Simulation summary

Formula; Space group; Case; Functional; Result
ZrLaBr2; R3m; +0.5% equibiaxial strain in (0001); PBE+D3(BJ); "mean Fermi velocity 0.991 10⁵ m/s; energy relative to the unstrained cell 0.361 meV/atom; mean in-plane stress, positive in tension 0.364 GPa"
Pb2ZrTiO6 (PZT 50/50); P4mm; -; PBE; volume 14.2 Å³ per atom